DFT results

Within PBEsol, NiPtAgCuRu4 (Pmm2, no. 25) is found to have a formation energy per atom of 0.4 eV per atom. Within MACE-MPA-0 (machine-learned potential), ZrTaV6 intermetallic (Amm2, no. 38) is found to have a frequency of the lowest Γ-point optical mode (negative values denote imaginary frequencies) of 93.17 1/cm.